Computed values

intermetallic AgAu6Zn6 (P6/mmm, no. 191) by r2SCAN meta-GGA -> Ag 4d PDOS per atom integrated over occupied states 9.9, Ag 4d-band center vs. EF (occupied states) -4.39 eV, Au 5d PDOS per atom integrated over occupied states 9.8, Au 5d-band center vs. EF (occupied states) -4.76 eV, Zn 3d PDOS per atom integrated over occupied states 10, Zn 3d-band center vs. EF (occupied states) -7.89 eV
TlLaSnBr6 (P-31c) by r²SCAN+rVV10 -> Sn 5s PDOS per atom integrated over occupied states 2.0, occupied Sn 5s band center relative to the valence band maximum -4.92 eV, Sn 5p PDOS per atom integrated over occupied states 1.4, Br 4p PDOS per atom integrated over occupied states 5.4, occupied Br 4p band center relative to the valence band maximum -2.31 eV
Rb3V2Br9 (rubidium vanadium bromide) (P6_3/mmc, no. 194) by r²SCAN+U+rVV10 -> Rb 4p PDOS per atom integrated over occupied states 6.0, occupied Rb 4p band center relative to the valence band maximum -9.87 eV, V 3d PDOS per atom integrated over occupied states 3.5, occupied V 3d band center relative to the valence band maximum -1.85 eV, Br 4p PDOS per atom integrated over occupied states 5.5, occupied Br 4p band center relative to the valence band maximum -2.10 eV
Ta3V2B6 (tantalum vanadium boride) (Cmmm, no. 65) by r2SCAN meta-GGA -> Ta 5d PDOS per atom integrated over occupied states 3.9, Ta 5d-band center vs. EF (occupied states) -4.00 eV, V 3d PDOS per atom integrated over occupied states 3.9, V 3d-band center vs. EF (occupied states) -2.64 eV, B 2p PDOS per atom integrated over occupied states 2.6, B 2p-band center vs. EF (occupied states) -5.37 eV
Cs3Ga2F9 (cesium gallium fluoride) (P6_3/mmc, no. 194) by r2SCAN meta-GGA -> F 2p PDOS per atom integrated over occupied states 5.7, occupied F 2p band center relative to the valence band maximum -1.04 eV
NaCu2UBr8 (sodium copper uranium bromide) (P-1, no. 2) by r²SCAN+U -> Cu 3d PDOS per atom integrated over occupied states 9.6, occupied Cu 3d band center relative to the valence band maximum -1.57 eV, U 6d PDOS per atom integrated over occupied states 2.2, U 5f PDOS per atom integrated over occupied states 2.8, occupied U 5f band center relative to the valence band maximum -0.90 eV, Br 4p PDOS per atom integrated over occupied states 5.4
SrZrSb2 (strontium zirconium antimonide) (R-3m, no. 166) by r²SCAN+rVV10 -> Zr 4d PDOS per atom integrated over occupied states 2.8, Zr 4d-band center vs. EF (occupied states) -2.40 eV, Sb 5s PDOS per atom integrated over occupied states 1.7, Sb 5s-band center vs. EF (occupied states) -9.12 eV, Sb 5p PDOS per atom integrated over occupied states 4.2, Sb 5p-band center vs. EF (occupied states) -2.28 eV
intermetallic Y3Ni2Sn4 (C2/m, no. 12) by r2SCAN meta-GGA -> Sn 5p PDOS per atom integrated over occupied states 3.0, Sn 5p-band center vs. EF (occupied states) -2.67 eV
intermetallic La6Ir3In (P2_1/m, no. 11) by r2SCAN meta-GGA -> La 5d PDOS per atom integrated over occupied states 2.1, La 5d-band center vs. EF (occupied states) -2.20 eV, La 4f PDOS per atom integrated over occupied states 0.2, La 4f-band center vs. EF (occupied states) -2.18 eV, Ir 5d PDOS per atom integrated over occupied states 8.0, Ir 5d-band center vs. EF (occupied states) -2.71 eV
Sc4SnC2S (P-6m2, no. 187) by r2SCAN meta-GGA -> Sc 3d PDOS per atom integrated over occupied states 1.7, Sc 3d-band center vs. EF (occupied states) -2.67 eV, Sn 5s PDOS per atom integrated over occupied states 1.6, Sn 5s-band center vs. EF (occupied states) -7.03 eV, Sn 5p PDOS per atom integrated over occupied states 2.9, Sn 5p-band center vs. EF (occupied states) -2.26 eV
Ru2Pt3 (R-3m) by r2SCAN meta-GGA -> Ru 4d PDOS per atom integrated over occupied states 7.1, Ru 4d-band center vs. EF (occupied states) -3.18 eV, Pt 5d PDOS per atom integrated over occupied states 8.9, Pt 5d-band center vs. EF (occupied states) -3.61 eV
intermetallic Ti3Cu2Zn (P2/m, no. 10) by r2SCAN meta-GGA -> Ti 3d PDOS per atom integrated over occupied states 3.1, Ti 3d-band center vs. EF (occupied states) -1.59 eV, Cu 3d PDOS per atom integrated over occupied states 9.6, Cu 3d-band center vs. EF (occupied states) -3.45 eV, Zn 3d PDOS per atom integrated over occupied states 9.9, Zn 3d-band center vs. EF (occupied states) -7.30 eV
Sr2GaTiS5 (strontium gallium titanium sulfide) (Cmc2_1, no. 36) by r2SCAN meta-GGA -> Ga 4s PDOS per atom integrated over occupied states 1.0, occupied Ga 4s band center relative to the valence band maximum -9.13 eV, Ga 4p PDOS per atom integrated over occupied states 1.7, Ti 3d PDOS per atom integrated over occupied states 2.6, occupied Ti 3d band center relative to the valence band maximum -2.48 eV, S 3p PDOS per atom integrated over occupied states 5.0
C18H26CuN4O8S2 (P-1) by r²SCAN+rVV10 -> N 2p PDOS per atom integrated over occupied states 3.5, occupied N 2p band center relative to the valence band maximum -5.87 eV, H 1s PDOS per atom integrated over occupied states 0.6, occupied H 1s band center relative to the valence band maximum -6.15 eV, Cu 3d PDOS per atom integrated over occupied states 9.3, occupied Cu 3d band center relative to the valence band maximum -2.00 eV
Na2Pd(SeO4)2 (P-1, no. 2) by r2SCAN meta-GGA -> Pd 4d PDOS per atom integrated over occupied states 8.5, occupied Pd 4d band center relative to the valence band maximum -1.28 eV, Se 4p PDOS per atom integrated over occupied states 1.4, occupied Se 4p band center relative to the valence band maximum -6.41 eV, O 2p PDOS per atom integrated over occupied states 4.9, occupied O 2p band center relative to the valence band maximum -3.42 eV
ordered Rb3AuI1.5Cl0.5 (C2/m, no. 12) by r²SCAN+rVV10 -> Cl 3p PDOS per atom integrated over occupied states 5.8, occupied Cl 3p band center relative to the valence band maximum -1.79 eV